DFT results

Task: estimate the PBEsol result for the band of the antisymmetric Si-H stretch of SiH3 bonded to Ge (one mode per cell) at the reacting site after the step SiH4(g) → SiH3* + H* (at two bonded surface atoms (bare Ge and bare Ge)) on (110)-oriented silicon with hydrogen surface termination outside the reaction site (slab model with a cell area of 1.3 nm²) (remark: not checked against measurements; the product may have lower forms).
Answer: out-of-plane IR intensity per cell 0.1 km/mol

Q: What does r2SCAN+rVV10 give for the reaction Si2H6(g) → SiH3* + SiH3* (dissociative adsorption; SiH3 goes to the In atom and SiH3 to the P atom) at two top atoms that surface each other across a trough (bare In and bare P) on bare InP(110) (computational cell spanning 1.47 nm^2) (remark: this method missed its lab check on barriers)?
A: The E_act (adsorbed reactants → TS) is 0.87 eV, the barrier height measured from the separated reactants is 0.23 eV, the barrier ΔE‡ to the back reaction is 0.87 eV and the overall energy barrier (largest rise from any state to a subsequent one) is 0.87 eV.

Q: What does transition-state theory on r2SCAN+rVV10 give for the reaction O-H* + MoCl5 → O-MoCl4* + HCl at a full inhibitor layer of ethanol (bound by EtOH + OH* → C2H5O* + H2O; 3.4 per nm²) on amorphous SiO2 with 4.1 OH per nm² (1.45 nm² cell, gas at 10 Pa) (remark: not checked against measurements; one patch of a glass that a learned potential made; the slab has a lower form; with estimated vibrations)?
A: The base-10 logarithm of the Arrhenius A factor for reaction from the adsorbed precursor state in s⁻¹ at 400 °C is 12.2 and the log k (base 10, k in s⁻¹) for the surface reaction from the adsorbed state at 400 °C is -0.9.

Q: What does r2SCAN give for the vacancy-vacancy pair (Vac_O–Vac_O) in β-Ga₂O₃ (on O bonded to 3 Ga at 1.87 Å on average and O bonded to 3 Ga at 1.87 Å on average, magnetization 1 μB per cell at charge +1 and 0 μB per cell at charge 0, not the lowest-energy form at charge +1) (remark: one charge is never the lowest (negative U); such energies were too low in their lab check)?
A: The vertical emission energy for radiative electron capture at charge state +1 is 0.67 eV and the optical ionization energy (vertical) for electron detrapping from charge 0 is 2.87 eV.

Task: estimate the ωB97M-V/C-PCM//B3LYP-D4 result for aqueous-phase scission of the silicon–germanium bond in SiH₃-GeH₃ (a molecular model for SiGe) by the F⁻ ion (plus 3 explicit H2O, etchant conc. 1 M, proceeding associatively) (remark: this method missed its lab check; the change with temperature is unreliable; ωB97M-V's barriers for Ge and SiGe are far above those from measured etch rates).
Answer: log₁₀(k_TST/s⁻¹) per bond (80 °C, [etchant] = 1 M) 2.5

Q: What does RPBE give for W at the Mo(110)/TiN(111) coincidence interface with Ti-terminated TiN (one solute per 0.98 nm² of interface, lattice-matched at 14:13 surface cells with a 0.8° twist, mismatch strain of 0.2% and -2.7% taken up by TiN) (remark: not checked against measurements; an idealized interface, with no sites tried inside the TiN)?
A: The impurity segregation energy from substitutional solution in bulk molybdenum, energetically most favourable site (negative if bound) is 0.01 eV.

Q: What does r2SCAN-D4//ωB97X-D3(BJ) give for an intermediate of the gas-phase ligand exchange Ir(acac)(CO)2 + SiH2I2 → IrI(CO)2 + SiH2IOC(CH3)(CHC(CH3)(O)) (singlet, with both the old and the new bonds; acac: acetylacetonate) (remark: not checked against measurements)?
A: The enthalpy at 298 K with respect to the infinitely separated reactants is 69.7 kJ/mol.

Task: estimate the r2SCAN + T-matrix result for lanthanum replacing silicon in beta-Si₃N₄ (charge state -1, La relaxed off-center, resembling an interstitial–vacancy pair) (remark: not checked against measurements; the defect's scattering is probably a little low; a weak resonance can come from the cell's size; this method makes the pure crystal's conductivity far too high).
Answer: resonance frequency for phonon scattering 2.3 THz

Task: estimate the rev-vdW-DF2 result for gaseous Ru(C5Me5)(C11H11) (C11H11 has SMILES Cc1ccc(C)[c-]2cccc12) (from the crystal with space group P21/c, 4 formula units per primitive cell).
Answer: dipole moment 1.50 D and average ruthenium–carbon bond length 2.191 angstrom

Q: What does transition-state theory on r2SCAN+rVV10 give for the reaction Si-O + HCl → Si-Cl + H-O of one molecule with one Si-O bond in porous organosilicate glass (SiCOH) with two methyl groups to three Si (modelled as Si27C18O45H54) (at one 1.64 Å bond picked for a low transition state, with the attacked Si bonded to 3 O and 1 C, and the leaving O to 2 Si at an angle of 133° to the bond) (remark: not checked against measurements; the glass is a bond-switching model; rough, as the saddle's unstable mode wasn't resolved; a higher saddle may lie on the way; no tunnelling or back reaction)?
A: The log10(A/s⁻¹) at 900 °C (ZPE term included in A) is 11.2.

Q: What does r2SCAN+rVV10//rev-vdW-DF2 give for the reaction H2O* + O* → 2 OH* on Mo/N-terminated β-Mo2N(001) (remark: not checked against measurements)?
A: The reaction energy with each species adsorbed separately is -0.37 eV.

Task: estimate the RPBE//r2SCAN+rVV10 result for an inhibitor layer of pentanenitrile (bound by BuCN → C5H8N* + ½ H2) on bare TiN(100) (1.78 nm² cell) (remark: r2SCAN+rVV10 missed its lab check on layers' densities and losses).
Answer: mean reaction energy of the molecules added between 0 and 0.6 per nm² 0.27 eV, mean reaction energy of the molecules added between 0.6 and 1.1 per nm² 0.17 eV, mean reaction energy of the molecules added between 1.1 and 1.7 per nm² 0.40 eV, mean reaction energy of the molecules added between 1.7 and 2.2 per nm² 0.43 eV, mean reaction energy of the molecules added between 2.2 and 2.8 per nm² 0.47 eV and mean reaction energy of the molecules added between 2.8 and 3.4 per nm² 0.96 eV

Task: estimate the r2SCAN result for an In atom (neighbours O at 2.10, 2.11, 2.13 and 2.31 Å; H at 1.82 and 2.29 Å; nearest metal In at 3.17 Å; 1.82 Å from the defect) at an O vacancy holding two H (charge 0; as two H on metals; the missing O was bonded to 3 In and 1 Zn; nearest metals In at 2.1 Å, In at 2.1 Å, In at 2.1 Å, In at 3.3 Å and In at 3.8 Å) in amorphous multicomponent oxide with In, Ga and Zn cations in a mole ratio of 4:1:1 (remark: such values missed their lab check, which had only other elements; a learned potential made the glass; includes a lasting rearrangement of the glass).
Answer: ¹¹⁵In NMR quadrupolar coupling parameter C_Q -233 MHz and η (EFG) 0.44

Q: What does HISS give for O vacancy with added N near the amorphous Al₂O₃/amorphous In₃GaZn₂O₈ interface (at a depth of 0.4 Å in amorphous Al₂O₃ from interface 1) (remark: one site in one model; the same calculation in HSE06 missed its lab check)?
A: The thermodynamic transition level ε(+2/+1) relative to the valence band maximum of amorphous In₃GaZn₂O₈ is 2.01 eV and the thermodynamic transition level ε(+1/-1) relative to the valence band maximum of amorphous In₃GaZn₂O₈ is 2.01 eV.

Task: estimate the LAK on r2SCAN geometries result for an O atom (bonded to 1 Ga and 2 Zn; to 1 In, 1 Ga and 2 Zn without the defect; 2.40 Å from the defect) at an O vacancy (charge +2; the missing O was bonded to 2 Ga and 1 Zn; nearest metals Ga at 2.2 Å, Zn at 2.3 Å, Ga at 2.6 Å, Zn at 3.0 Å and Ga at 3.3 Å) in low-density amorphous structure of InGaZnO₄ at 5.24 grams per cubic centimetre (remark: such values missed their lab check; a learned potential made the glass; the structure isn't a minimum in HSE06; includes a lasting rearrangement of the glass).
Answer: ¹⁷O quadrupole coupling C_Q (eQV_zz/h) 5.18 MHz

Task: estimate the r2SCAN with HSE06 band edges + a polaron self-interaction correction result for a carbon interstitial in rutile (TiO₂) (remark: a lower state may be missing).
Answer: zero-phonon line for hole capture in charge state +3 3.09 eV, d_FC (hole capture, initial charge state +3) 0.77 eV, mean energy of the phonons coupled to hole capture by a centre of charge +3 87 meV, Huang–Rhys factor (lower bound) for hole capture in the +3 charge state 8.8, classical activation barrier to radiationless hole capture at a centre of charge +3 1.76 eV and PL band width W(300 K) for hole capture by the +3 state 0.63 eV